intermetallic RuCuAl4 (P4/nbm) by r2SCAN meta-GGA (remark: doubtful: it includes the strain energy of another functional's geometry) -> heat of formation -0.3 eV/atom
Al2Ga3P2Sb3 (Cm), (010)-oriented surface, slab thickness = 4.1 Å by PBEsol+D3(BJ) (remark: doubtful: it includes the strain energy of another functional's geometry) -> surface energy σ 0.8 J m-2
Al2Ga3P4As (Cm) by HSE06 hybrid DFT -> computed E_gap 1.9 eV
lithium tantalum ruthenium silicide (LiTaRuSi) (F-43m) by r2SCAN+SOC -> hole effective mass (harmonic mean over directions) 0.627 m0
terbium aluminum germanide (TbAl2Ge2) (P-3m1), (11-20)-oriented surface, slab thickness = 4.2 Å by CHGNet 0.3.0 (machine-learned potential) -> surface energy σ 0.7 J m-2
AgCu2 (C2/m), Au substituting for Ag (13-fold site), 1 in 12 by MACE-MPA-0 (machine-learned potential) (remark: doubtful: it relaxed to a cell whose proportions differ from the given one's by over 8%) -> substitutional energy -0.3 eV
intermetallic GdPdCd (P31m), Pt dopant on a Pd site (next to 6 Cd and 3 Gd), sublattice concentration 1/9 by r2SCAN meta-GGA (remark: doubtful: it includes the strain energy of another functional's geometry) -> substitutional energy -0.5 eV
Ga2In4B2As7N (P1), close dopant pair by HSE06 hybrid DFT (remark: doubtful: it includes the strain energy of another functional's geometry) -> defect–defect interaction energy (negative if attractive) -0.112 eV